First-principles data

gaseous RhCp(cod)⁻ (doublet, anion of: (1,5-cyclooctadiene)(cyclopentadienyl)rhodium) was studied in ωB97X-D3(BJ) (remark: the ion is at best metastable), where its zero-point energy equals 7.157 eV.
gaseous AlH(OiPr) (name: hydrido(isopropoxo)aluminium) was studied in ωB97X-D3(BJ), where its zero-point energy equals 2.844 eV.
Within ωB97X-D3(BJ), gaseous SiCl3(Me-amd) (name: trichloro(N,N'-dimethylacetamidinato)silane) is found to have a zero-point energy of 3.793 eV.
Within ωB97X-D3(BJ), gaseous AlMe(NMe2) (name: (dimethylamido)(methyl)aluminium) is found to have a zero-point energy of 3.214 eV.
Within ωB97X-D3(BJ), gaseous Al(EtCp)Me2⁻ (doublet, rearranged, anion of: (ethylcyclopentadienyl)dimethylaluminium) (remark: the ion is at best metastable) is found to have a zero-point energy of 5.714 eV.
gaseous Ru(C6H6)(chd)⁻ (doublet, anion of: (benzene)(1,3-cyclohexadiene)ruthenium) was studied in ωB97X-D3(BJ) (remark: more diffuse functions might bind the anion more; the ion is at best metastable), where its zero-point energy equals 6.094 eV.
Within ωB97X-D3(BJ), gaseous OCH3⁻ (singlet, anion of: methoxy radical) is found to have a zero-point energy of 0.971 eV, a lowest harmonic wavenumber of 1165 cm-1 and a highest harmonic wavenumber of 2660 cm-1.
Within ωB97X-D3(BJ), gaseous LaCl2(NMe2) (name: dichloro(dimethylamido)lanthanum) is found to have a zero-point energy of 2.261 eV.
Within ωB97X-D3(BJ), gaseous Ga(SiMe3)Cl2⁻ (doublet, anion of: dichloro(trimethylsilyl)gallium) is found to have a zero-point energy of 3.087 eV.
Within ωB97X-D3(BJ), gaseous BCl(AsH3)⁺ (doublet, cation of: (arsine)chloroboron) is found to have a zero-point energy of 0.795 eV, a lowest harmonic wavenumber of 84 cm-1 and a highest harmonic wavenumber of 2412 cm-1.
Within ωB97X-D3(BJ), gaseous GaF3(NCMe)⁻ (doublet, anion of: (acetonitrile)trifluorogallium) is found to have a zero-point energy of 1.399 eV.
gaseous Ni(dmamp)2⁻ (doublet, anion of: bis(1-dimethylamino-2-methyl-2-propoxo)nickel) was studied in ωB97X-D3(BJ), where its zero-point energy equals 10.844 eV.
Within ωB97X-D3(BJ), gaseous RuCp(dmpd)⁺ (doublet, cation of: (cyclopentadienyl)(2,4-dimethylpentadienyl)ruthenium) is found to have a zero-point energy of 6.769 eV.
Within ωB97X-D3(BJ), gaseous Si(OMe)2(OtBu) (name: (tert-butoxo)dimethoxosilicon) is found to have a zero-point energy of 5.798 eV.
Within ωB97X-D3(BJ), gaseous MoMe3 (name: trimethylmolybdenum) is found to have a zero-point energy of 2.823 eV.
Within ωB97X-D3(BJ), gaseous SeO2Cl2 (name: dichlorodioxoselenium) is found to have a zero-point energy of 0.266 eV, a lowest harmonic wavenumber of 169 cm-1 and a highest harmonic wavenumber of 1094 cm-1.
gaseous SnEt2⁺ (doublet, cation of: diethyltin) was studied in ωB97X-D3(BJ), where its zero-point energy equals 3.519 eV.
Within ωB97X-D3(BJ), gaseous YBr2(NH2)⁺ (doublet, cation of: amidodibromoyttrium) is found to have a zero-point energy of 0.695 eV, a lowest harmonic wavenumber of 52 cm-1 and a highest harmonic wavenumber of 3547 cm-1.
Within ωB97X-D3(BJ), gaseous SiMe(OMe)2 (name: dimethoxo(methyl)silicon) is found to have a zero-point energy of 3.327 eV.
gaseous CBrI3⁻ (doublet, anion of: bromotriiodomethane) was studied in ωB97X-D3(BJ), where its zero-point energy equals 0.135 eV, its lowest harmonic wavenumber equals 46 cm-1 and its highest harmonic wavenumber equals 652 cm-1.
Within ωB97X-D3(BJ), gaseous SiH2FBr (name: bromofluorosilane) is found to have a zero-point energy of 0.585 eV, a lowest harmonic wavenumber of 214 cm-1 and a highest harmonic wavenumber of 2315 cm-1.
Within ωB97X-D3(BJ), gaseous GaF2Cl (name: chlorodifluorogallium) is found to have a zero-point energy of 0.150 eV.
Within ωB97X-D3(BJ), gaseous SnMe2(SiH3)⁻ (singlet, anion of: dimethyl(silyl)tin) is found to have a zero-point energy of 2.562 eV.
Within ωB97X-D3(BJ), gaseous Al(NEt2)2⁻ (singlet, anion of: bis(diethylamido)aluminium) is found to have a zero-point energy of 7.544 eV.